Simulation summary

Task: estimate the r2SCAN on HSE06 geometries result for a zinc vacancy defect in wurtzite ZnO (charge -1, spin 1/2, about Cs symmetry, nucleus: Zn with 4 O at 1.92 to 2.01 Å, 2.01 Å from the atom with the most spin).
Answer: quadrupole coupling eQVzz/h of ⁶⁷Zn 10.6 MHz and net spin on the atom (in its Voronoi cell) 0.014 electrons

Task: estimate the PBEsol on HSE06 geometries result for the fluorine–fluorine complex (F<sub>O</sub>–F<sub>i</sub>) in InGaZnO<sub>4</sub> [P2/m, No. 10] (Ga and Zn ordered in rows, charge +1, spin 1/2, on the O site with 2 Ga and 2 Zn at a mean 1.99 Å, about C1 symmetry, nucleus: Zn with 5 O at 1.96 to 2.13 Å, 2.13 Å from the atom with the most spin).
Answer: quadrupole coupling eQVzz/h of ⁶⁷Zn -10.3 MHz and net spin on the atom (in its Voronoi cell) 0.015 electrons

Task: estimate the hybrid DFT (HSE06) result for Zn on Al's site in α-Al2O3 [R-3c] (charge 0, spin 1/2, about C1 symmetry, nucleus: Zn with 6 O at 1.92 to 2.12 Å, part of the defect, 2.08 Å from the atom with the most spin).
Answer: quadrupole coupling eQVzz/h of ⁶⁷Zn 34.4 MHz, field-gradient asymmetry η 0.39, net spin on the atom (in its Voronoi cell) 0.127 electrons, net s spin on the atom (in its PAW sphere) -0.016 electrons, net p spin on the atom (in its PAW sphere) -0.018 electrons and net d spin on the atom (in its PAW sphere) 0.161 electrons

Q: What does hybrid DFT (HSE06) give for the germanium–zinc complex (Ge<sub>Si</sub>–Zn<sub>Si</sub>) in Si-I (charge +1, spin 3/2, about C3v symmetry, nucleus: Zn with 3 Si at 2.44 to 2.45 Å and 1 Ge at 2.49 Å, part of the defect and with the most spin) (remark: the ground state is unsure; probably depends on the cell's size; sensitive to the k-mesh)?
A: The quadrupole coupling eQVzz/h of ⁶⁷Zn is 5.21 MHz, the field-gradient asymmetry η is 0.00, the net spin on the atom (in its Voronoi cell) is 0.352 electrons, the net s spin on the atom (in its PAW sphere) is -0.008 electrons, the net p spin on the atom (in its PAW sphere) is 0.170 electrons and the net d spin on the atom (in its PAW sphere) is 0.020 electrons.

Q: What does PBEsol on HSE06 geometries give for indium-site zinc in c-In<sub>2</sub>O<sub>3</sub> (charge 0, spin 1/2, on the In site with 6 O at a mean 2.19 Å, about C2 symmetry, nucleus: Zn with 6 O at 2.10 to 2.20 Å, part of the defect, 2.1 Å from the atom with the most spin) (remark: a lower, rearranged state exists)?
A: The quadrupole coupling eQVzz/h of ⁶⁷Zn is -3.31 MHz and the net spin on the atom (in its Voronoi cell) is 0.049 electrons.